surface of dried amorphous SiO2, with exposed Si atoms under strain and 1.4 free OH per square nanometre, C atom (bonded to 3 H and C; one of 3 alike) of intact adsorbed tBuCOOH, adsorption density 0.69 nm⁻²; r²SCAN+rVV10 (remark: one small patch, and a learned potential made the glass; the surface is metastable, as it has a lower form; at best metastable, as a reacted form is lower); r(C-H): 1.09 Å; carbon–carbon bond length: 1.53 Å; height relative to the topmost heavy atom of the surface before adsorption: 2.7 Å